First-principles data

tetragonal LiBaMgGaSiN<sub>4</sub> in I-4 was studied in r²SCAN+rVV10, where its E<sub>f</sub> equals -0.96 eV/atom.

SrCaBiTaO6 in P21 was studied in HSE06, where its computed bandgap equals 3.87 eV.

monoclinic SrC<sub>2</sub> in C2/m was studied in HSE06, where its computed smallest valence-to-conduction band separation at the same k-point equals 3.99 eV.

Within r²SCAN, a monoclinic W<sub>4</sub>BeB<sub>4</sub>(31-1) slab in C2/m is found to have an electron work function of 4.85 eV.

hexagonal InGaO<sub>3</sub> in P6<sub>3</sub>/mmc was studied in LDA, where its compression modulus equals 203 GPa.

tetragonal CuGeO<sub>3</sub> in P4<sub>2</sub>/nmc was studied in r²SCAN+U+rVV10, where its shear modulus equals 45 GPa and its elastic modulus (E) equals 117 GPa.

Within r²SCAN, a hexagonal Ba<sub>3</sub>Pt<sub>2</sub>TiO<sub>9</sub>(10-11) slab in P6<sub>3</sub>/mmc (on: cation) (remark: with the H2O and NH3 split) is found to have an adsorption energy difference (H<sub>2</sub>O minus NH<sub>3</sub>) at a metal or metalloid cation site of -0.12 eV.

hexagonal SiC in P6<sub>3</sub>/mmc was studied in r²SCAN, where its net spin moment equals 0.00 μB/atom.

Within r²SCAN, orthorhombic ordered Hg<sub>0.25</sub>Zn<sub>0.75</sub>S in Pmn2<sub>1</sub> is found to have a net spin moment of 0.00 μB/atom.

an α-IrSn<sub>4</sub>(10-11) slab was studied in r²SCAN, where its electron work function equals 4.22 eV.

Within HSE06, triclinic Bi<sub>8</sub>In<sub>2</sub>RhIrTa<sub>4</sub>O<sub>28</sub> in P1 is found to have a volume per atom of 14.0 Å^3/atom.

a tetragonal AgCu<sub>3</sub>I<sub>4</sub>(103) slab in I-42m was studied in r²SCAN (remark: perhaps lowered by a distortion), where its γ<sub>surf</sub> equals 0.16 J/m2.

a tetragonal La<sub>2</sub>Pt<sub>2</sub>In(211) slab in P4/mbm was studied in r²SCAN+rVV10, where its electron work function equals 3.22 eV.

Within r²SCAN, hexagonal Co<sub>3</sub>GaGe<sub>2</sub> in P6/mmm is found to have a degree of current spin polarization (negative when minority-spin dominated) of 0.00 %, a lowest Drude plasma frequency in any crystal direction of 2.10 eV, an ω<sub>p</sub> (maximum over directions) of 4.66 eV, a bulk resistivity times mean free path, ρ<sub>0λ</sub> of 21.3 10⁻¹⁶ Ω m², a ρ × λ (best axis) of 11.0 10⁻¹⁶ Ω m² and a resistivity–mean free path product along the least favorable axis of 39.8 10⁻¹⁶ Ω m².

a monoclinic AgPt<sub>2</sub>Se<sub>4</sub>(11-1) slab in P2/m was studied in r²SCAN, where its ionization potential (IP) equals 5.37 eV.

In2Ga3AlAs6 in P21 was studied in the study of doping limits (r²SCAN+rVV10, against HSE06's band edges), where its n-type doping limit below the conduction band minimum equals -0.38 eV and its lowest Fermi level attainable by p-type doping, referenced to the VBM equals -0.79 eV.